Crystal & Symmetry & Method & G [GPa] & Young's modulus E [GPa] \\
\hline
PtInGe (platinum indium germanide) & P4/nmm & DFT-r2SCAN & 28 & 78 \\
ZnN4H8Cl2 & C2/m & r²SCAN+rVV10 & 17 & 44 \\
Hf-Sn compound HfSn2 & P6/mmm & r²SCAN+rVV10 & 20 & 56 \\
KNa2BN2 & I4/mmm & DFT-r2SCAN & 9 & 27 \\
Gd2ScNbO7 (gadolinium scandium niobium oxide) & Imma & DFT-r2SCAN & 96 & 244 \\
Ho4As3S & I4/mmm & DFT-r2SCAN & 63 & 154 \\
sodalite-type Sr4Al6O12S & - & DFT-r2SCAN & 33 & 87 \\
CdMnAl4S8 (cadmium manganese aluminum sulfide) & P-4 & r²SCAN+rVV10 & 24 & 61 \\